CoNiCl6 (P-31m) by rev-vdW-DF2 -> average volume per atom 21.1 Å³/atom
Al2ScInN4 (I-4m2), using the YScAl2N4 cell parameters by v2-sregTM -> electron effective mass 0.20 m₀
AgLi8 (I4/mmm) by PET-OMat-S (machine-learned potential) -> enthalpy of formation -0.07 eV/atom
Mn8CrW3 (P3m1) by MACE-MPA-0 (machine-learned potential) -> lowest optical-branch frequency at the BZ center (negative for an imaginary mode) 62.64 cm⁻¹